Cs2 Mg1 Pb1 Se4 (space group I-42m, #121) | HSE06 | energy of formation -0.98 eV/atom
As1 Nb1 Ru1 (space group F-43m, #216) | PET-MAD-S 1.6 (machine-learned potential) | energy of formation -0.60 eV/atom
Na4CuI5 (space group Immm) | PET-OMat-S (machine-learned potential) | energy of formation -1.07 eV/atom
HfMo2N2 (space group Immm) | PET-MAD-S 1.6 (machine-learned potential) | energy of formation -0.78 eV/atom